Calculated properties

DFT-PBEsol run on Hf3Ge2 [P4/mbm], Na substituting for Ge, 1 in 12 finished: density of electronic states g(E) within roughly 0.4 eV on either side of the Fermi level = 0.709 states/eV per atom
DFT-r2SCAN run on Sr4CaB3N6 [Im-3m] finished: density of electronic states g(E) within roughly 0.4 eV on either side of the Fermi level = 0.401 states/eV per atom
DFT-PBEsol run on Nb2VO6 [P42/mnm] (remark: not the ground state) finished: density of electronic states g(E) within roughly 0.4 eV on either side of the Fermi level = 0.492 states/eV per atom, spin polarization near the Fermi level = 32.51 %, largest on-site spin moment = 1.571 μB
DFT-HSE06 run on Nb3Te4 [P63/m], Sc substituting for Nb (ScNb), dopant: Sc, 8.33% finished: density of electronic states g(E) within roughly 0.4 eV on either side of the Fermi level = 0.229 states/eV per atom
SOGGA run on CaMgAl4 [F-43m], neutral Mg-on-Al antisite, 48-atom cell finished: density of electronic states g(E) within roughly 0.4 eV on either side of the Fermi level = 0.517 states/eV per atom
DFT-PBEsol run on Rb4PtAs2 [R-3m], Sn substituting for As (SnAs), 1/8 substitution finished: density of electronic states g(E) within roughly 0.4 eV on either side of the Fermi level = 0.659 states/eV per atom
r2SCAN+rVV10 run on Pt7Cu2 [P-31m], Au substituting for Cu (AuCu), 1/6 substitution finished: density of electronic states g(E) within roughly 0.4 eV on either side of the Fermi level = 1.042 states/eV per atom
DFT-r2SCAN run on NiZnAs [F-43m], neutral As-on-Ni antisite defect (AsNi), 24 atoms/cell finished: density of electronic states g(E) within roughly 0.4 eV on either side of the Fermi level = 0.330 states/eV per atom
DFT-r2SCAN run on Y3Fe8Ni [R-3m], neutral Ni-on-Fe antisite defect (NiFe) (7-fold site), 36 atoms/cell finished: density of electronic states g(E) within roughly 0.4 eV on either side of the Fermi level = 0.682 states/eV per atom, spin polarization near the Fermi level = -47.15 %, total spin moment per cell = 53.95 μB, largest on-site spin moment = 2.791 μB
DFT-r2SCAN run on MgTi4O8 [I-4m2], neutral O vacancy (3-fold site), 26-atom cell (remark: doubtful: the average over energy may be far from the value at the Fermi level itself, and can even change the other way) finished: density of electronic states g(E) within roughly 0.4 eV on either side of the Fermi level = 0.383 states/eV per atom
DFT-HSE06 run on Hf2GeSb [R3m] finished: density of electronic states g(E) within roughly 0.4 eV on either side of the Fermi level = 0.411 states/eV per atom
r2SCAN+rVV10 run on Hf4Ti3CN6 [R3m] finished: density of electronic states g(E) within roughly 0.4 eV on either side of the Fermi level = 0.335 states/eV per atom
DFT-PBEsol run on MgAg5Ga6 [C2/m], neutral Mg-on-Ga antisite defect (MgGa) (site 2 of 2), 36 atoms/cell finished: density of electronic states g(E) within roughly 0.4 eV on either side of the Fermi level = 0.329 states/eV per atom
optPBE-vdW run on RuB2 [Pmmn] finished: density of electronic states g(E) within roughly 0.4 eV on either side of the Fermi level = 0.267 states/eV per atom
TM run on AuCu3-type UPb3 [Pm-3m] (remark: not the ground state) finished: density of electronic states g(E) within roughly 0.4 eV on either side of the Fermi level = 1.991 states/eV per atom, spin polarization near the Fermi level = 65.48 %, largest on-site spin moment = 2.436 μB; vs expt.: ordered moment = 1.7 μB (AuCu3 type, for U, neutron diffraction or Mössbauer)
DFT-r2SCAN run on La4IrPdTe2 [P2/m], neutral Pd-on-Te antisite (site 2 of 2), 32-atom cell finished: density of electronic states g(E) within roughly 0.4 eV on either side of the Fermi level = 0.609 states/eV per atom
r2SCAN+D3(BJ)-ATM run on SrRuSi3 [I4mm] finished: density of electronic states g(E) within roughly 0.4 eV on either side of the Fermi level = 0.471 states/eV per atom
WC run on TiIr7 [Fm-3m] finished: density of electronic states g(E) within roughly 0.4 eV on either side of the Fermi level = 0.768 states/eV per atom
DFT-HSE06 run on LaCoC [P42/mmc], neutral H interstitial (H(i)), 24 atoms/cell finished: density of electronic states g(E) within roughly 0.4 eV on either side of the Fermi level = 0.351 states/eV per atom
mBEEF run on La2NiGa8 [Cmmm] finished: density of electronic states g(E) within roughly 0.4 eV on either side of the Fermi level = 0.401 states/eV per atom
DFT-PBEsol run on Hf5TiN6 [P-6m2], Bi substituting for Hf (BiHf) (site 3 of 3), 1/20 substitution finished: density of electronic states g(E) within roughly 0.4 eV on either side of the Fermi level = 0.259 states/eV per atom
DFT-PBEsol run on A15 Cr3Ru finished: density of electronic states g(E) within roughly 0.4 eV on either side of the Fermi level = 1.299 states/eV per atom
DFT-HSE06 run on IrGe4 [P3121], Cd substituting for Ge (site 2 of 3), 1 in 24 finished: density of electronic states g(E) within roughly 0.4 eV on either side of the Fermi level = 0.219 states/eV per atom
DFT-HSE06 run on GeTiTe3, neutral Ti vacancy in a sheet, 30-atom cell finished: density of electronic states g(E) within roughly 0.4 eV on either side of the Fermi level = 0.125 states/eV per atom, spin polarization near the Fermi level = 6.38 %, total spin moment per cell = 2 μB, largest on-site spin moment = 0.931 μB